Calculated properties

formula & space group & system & method & remark & result \\
\hline
Cr1 F6 K2 Na1 & #225 & - & LDA & doubtful: it includes the strain energy of another functional's geometry & ΔE$_{f}$ -3.08 eV per atom \\
Ge1 In1 Na1 & #216 & neutral Ge self-interstitial, 24-atom supercell & r²SCAN & - & electronic DOS in a window of about ±0.4 eV centered on the Fermi energy 0.197 states/eV per atom \\
C1 Ta1 Ti1 & #156 & - & r2SCAN+rVV10 & - & electronic DOS in a window of about ±0.4 eV centered on the Fermi energy 0.701 states/eV per atom \\
ordered Ga$_{0.75}$Al$_{0.25}$Sb & #115 & substitutional Zn impurity at the Ga site (site 1 of 2), 1 of 12 replaced & r²SCAN & - & unit cell dimension a 4.330 Å; c 12.33 Å; average distance from the impurity site to the 4 nearest atoms 2.621 Å; change in average atomic volume -0.322 % \\